Calculated properties

Q: What does r²SCAN give for KTaSi2O7 (P4bm)?
A: The shear modulus is 65 GPa and the elastic modulus is 166 GPa.

Q: What does r²SCAN+rVV10 give for monoclinic CaSb2S4 (C2/m)?
A: The shear modulus is 12 GPa and the elastic modulus is 31 GPa.

Q: What does r²SCAN give for CaAl2O4 (P21/m)?
A: The shear modulus is 100 GPa and the elastic modulus is 251 GPa.

Q: What does r²SCAN give for tetragonal FeLiAs (P4/nmm)?
A: The shear modulus is 36 GPa and the elastic modulus is 87 GPa.

Q: What does r²SCAN give for rhombohedral SnCu6O3 (R-3)?
A: The shear modulus is 39 GPa and the elastic modulus is 107 GPa.

Q: What does r²SCAN+rVV10 give for monoclinic ZnCdAs4 (P21/c)?
A: The shear modulus is 27 GPa and the elastic modulus is 70 GPa.

Q: What does r²SCAN give for orthorhombic CrMgKO4F (Pna21)?
A: The shear modulus is 28 GPa and the elastic modulus is 69 GPa.

Task: estimate the r²SCAN result for monoclinic Al4Ru8Ge3Si6 (C2/c).
Answer: shear modulus 113 GPa and elastic modulus 284 GPa

Task: estimate the r²SCAN+rVV10 result for triclinic SbNOF6 (P1).
Answer: shear modulus 9 GPa and elastic modulus 25 GPa

Q: What does r²SCAN give for tetragonal Zn5SeS4 (I-4)?
A: The shear modulus is 35 GPa and the elastic modulus is 90 GPa.

Task: estimate the r²SCAN result for cubic Al12Zn12MgLi4 (I-43m).
Answer: shear modulus 41 GPa and elastic modulus 104 GPa

Task: estimate the r²SCAN result for cubic HgBa2Si (Fm-3m).
Answer: shear modulus 21 GPa and elastic modulus 51 GPa